Simulation summary

Q: What does PBEsol give for Mn2PdNiSb2 in R3m (-1% biaxial strain in the (0001) plane)?
A: The theoretical bandgap is 0.00 eV.

Q: What does PBEsol give for Na4IrS4 in C2/m (remark: not the ground state)?
A: The wavenumber of the lowest-lying optical phonon at the Brillouin zone centre (negative if imaginary) is 62.47 cm^-1.

Task: estimate the vdW-DF2 result for bismuth selenochloride in P2_1/m.
Answer: median photon energy of the optical transitions 3.608 eV

Task: estimate the r2SCAN+rVV10 result for PdSBr in C2/m (remark: doubtful).
Answer: me* 0.63 mₑ

Task: estimate the PET-MAD-S 1.6 (machine-learned potential) result for Hf4TiMo in Amm2.
Answer: V/N 20.4 Å3/atom

Q: What does PBEsol give for Yb2O2Se in P-3m1 (at 3 GPa)?
A: The bulk modulus K is 144 GPa.

Q: What does r2SCAN give for zirconium dodecaboride in Fm-3m (+2.4% biaxial strain in (111), no Poisson relaxation)?
A: The wavenumber of the lowest-lying optical phonon at the Brillouin zone centre (negative if imaginary) is 171.5 cm^-1.

Task: estimate the PBEsol result for Fe2CoNi5 in Pmmm (-1.2% uniaxial strain along [001]).
Answer: theoretical bandgap 0.00 eV